According to DFT (PBE), Hg<sub>3</sub>Ti<sub>5</sub>O<sub>12</sub> in No. 3 has a D<sub>calc</sub> of 1.61 g/cm3, a signed distance to the hull of all other phases (positive above) of 65 meV per atom and a cohesive energy (E<sub>coh</sub>) of 5.51 eV atom⁻¹.